Al2TaNbO8 (Cm), -3% (100) biaxial strain, out-of-plane dimension fixed by HSE06@PBE => theoretical band gap 5.86 eV